Simulation summary

Task: estimate the r2SCAN+rVV10 result for the reaction SiCl4(g) → SiCl3* + Cl* (dissociative adsorption; SiCl3 goes to the Ge atom and Cl to the Si atom) at neighbouring atoms of two dimers in one row (bare Si and bare Ge) on otherwise H-saturated Si(001)(2×1) (2.36 nm² cell).
Answer: change in activation energy on including ZPE, with the adsorbed state as the initial state -0.01 eV, zero-point vibrational energy (ZPVE) correction to the TS energy, relative to the separated reactants 0.00 eV, zero-point energy correction to the adsorption energy before reaction 0.01 eV and change in the product's energy relative to the separated reactants on including ZPE 0.03 eV

Q: What does r2SCAN+rVV10 give for the etch step (*O)2Si(OH)2 + H2O(g) + NH3(g) → (*O)Si(OH)3 + *OH + NH3(g) (H2O breaking the Si-O back bond, with NH3 as the proton's relay; once the site has reacted with 1 H2O) on amorphous SiO2 with a surface OH density of 4.1 nm⁻² (at the Si that starts bonded to O at 1.61, O at 1.63, O at 1.63 and O at 1.63 Å, whose 1.63 Å bond breaks, 1.45 nm² cell) (remark: one patch of a glass that a learned potential made; one site of one small amorphous model; the surface is metastable, as it has a lower form)?
A: The ΔE_ZPE, adsorbed reactant to TS is -0.02 eV, the zero-point vibrational energy (ZPVE) contribution to the transition state energy relative to isolated reactants is 0.17 eV, the ZPE correction to the coadsorption energy of both molecules before reaction is 0.19 eV and the vibrational zero-point energy of the separated products relative to that of the separated reactants is 0.07 eV.

Task: estimate the r2SCAN+rVV10 result for the etch step (*Ge)(*Si)(*SiCl)SiCl + HCl(g) → (*Ge)(*Si)SiCl2 + *SiHCl (HCl breaking the Si-Si dimer bond; Ge in place of one of the site's Si neighbours) on dimer-reconstructed Si(100)-(2×1) surface with each dimer atom capped by one Cl (1.18 nm² cell).
Answer: ZPE(TS) − ZPE(adsorbed state) -0.04 eV, ZPE correction to E_TS (referenced to separated reactants) -0.02 eV, zero-point correction to the adsorption energy before reaction 0.02 eV and zero-point correction to ΔE_r, infinitely separated reactants to product 0.07 eV

Task: estimate the r2SCAN+rVV10 result for the reaction SiH2* → Si* + H2(g) (elimination from an adsorbed fragment; the group's H leaves with one of its own H atoms) bridging the two atoms of one dimer (Ge and Ge) on (001)-(2×1) surface of Ge, clean away from the reaction site (2.56 nm² cell) (remark: the saddle covers only part of the step).
Answer: ZPE contribution to the activation energy -0.08 eV

Q: What does r2SCAN+rVV10 give for the reaction H* + H* → H2(g) (recombinative desorption) at two bonded surface atoms (Ga-H and N-H) on otherwise clean GaN(10-10), strained by −3.0% in its plane (1.24 nm² cell)?
A: The ZPE contribution to the activation energy is -0.16 eV and the ZPE correction to the reaction energy, with separated products as the final state is -0.24 eV.

Q: What does r2SCAN+rVV10 give for the etch step (*C)3SiH + HCl(g) → (*C)3SiCl + H2(g) (HCl replacing H) on H-covered 4H-SiC(0001) with one adatom bound to each topmost Si (0.98 nm² cell) (remark: on the hexagonally stacked one of this polytype's two terraces)?
A: The ΔE_ZPE, adsorbed reactant to TS is -0.02 eV, the zero-point vibrational energy (ZPVE) contribution to the transition state energy relative to isolated reactants is -0.01 eV, the ZPE correction to the reactant adsorption energy is 0.01 eV and the vibrational zero-point energy of the separated products relative to that of the separated reactants is -0.10 eV.

Task: estimate the r2SCAN+rVV10 result for the etch step (*N)2(*NH)SnF + HF(g) → (*N)2SnF2···*NH2 (HF adding across the Sn-N back bond (to *NH); Sn in place of the reacting Si atom) on β-Si3N4(0001) with surface group densities of 6.0 nm⁻² for NH2 and 6.0 nm⁻² for NH (1.50 nm² cell) (remark: the saddle may be that of another motion).
Answer: ΔE_ZPE, adsorbed reactant to TS 0.02 eV and zero-point vibrational energy (ZPVE) contribution to the transition state energy relative to isolated reactants 0.06 eV

Task: estimate the r2SCAN+rVV10 result for the etch step *WO2 + *O → WO3(g) (the W is an adatom, and takes O from the terrace) on W(110) with 0.9×10¹⁴ cm⁻² O adsorbed on the terrace (1.13 nm² cell).
Answer: zero-point-energy contribution to the activation barrier -0.03 eV and ZPE correction to ΔE_r to the separated products -0.03 eV

Task: estimate the r2SCAN+rVV10 result for the etch step NF3(g) → F (on 1 Pt) + NF2 (on 1 Pt) (NF3 breaking its N-F bond) on (111)-oriented platinum with a clean surface (1.07 nm² cell) (remark: its electronic state is in doubt).
Answer: ZPE(TS) − ZPE(adsorbed state) -0.04 eV, ZPE correction to E_TS (referenced to separated reactants) -0.02 eV, zero-point correction to the adsorption energy before reaction 0.02 eV and zero-point correction to ΔE_r, infinitely separated reactants to product -0.02 eV